Computed values

crystal, symmetry, method, Nv at 300 K [per cm³], energy separation to the next valence band of the same spin [eV]
monoclinic K2Pr4O2Cl9, P2_1/m, r2SCAN+rVV10, 1.5e+20, 0.00